First-principles data

aniline adsorbed on hydroxylated monoclinic ZrO2(001), with 7.5 bridging OH per nm², molecular adsorption, coverage 0.93 nm⁻² by r2SCAN+rVV10 → net Bader charge on the adsorbate 0.06 e, vacuum level shift on adsorption -0.54 eV